First-principles data

one Ar atom on free-standing pristine monolayer 1H-WSe2
functional: r2SCAN+rVV10
remark: r2SCAN+rVV10 missed its lab check on the few such cases measured; bonds of the sheet break open; new bonds form within the sheet; assumes that the spin changes freely
energy barrier E_b for crossing the membrane from the physisorption well: 10.18 eV
activation energy E_a from the in-pore minimum to the highest point of the crossing path: 0.032 eV

one HF molecule on free-standing graphene with a four-atom hole (one C and its three neighbours)
functional: rev-vdW-DF2 on r2SCAN+rVV10 geometries
remark: r2SCAN+rVV10 missed its lab check on the few such cases measured; assumes that the spin changes freely; partly strain, at r2SCAN+rVV10's lattice constant
energy barrier E_b for crossing the membrane from the physisorption well: 2.33 eV

one CO2 molecule on free-standing monolayer hexagonal BN with a 13-atom nanopore (the three rings meeting at one B) whose 9 rim atoms each bear a single H
functional: HSE06-D3(BJ) on r2SCAN+rVV10 geometries
remark: r2SCAN+rVV10 missed its lab check on the few such cases measured; partly strain, at r2SCAN+rVV10's lattice constant
energy barrier E_b for crossing the membrane from the physisorption well: 0.109 eV